Computed values

Cl6 Na2 Ti1 (space group P-31m) | r2SCAN+rVV10 | electron band mass: 7.08 m0
C1 Fe2 La2 Si2 (space group C2/m) | DFT-r2SCAN | V/N: 18 Å³/atom
KCl3 (space group Pa-3) | r2SCAN+rVV10 | calculated smallest direct gap: 2.99 eV
O8 Rb1 S2 Y1 (space group P-3m1) | GW (G0W0 from r2SCAN) | calculated E_gap: 9.0 eV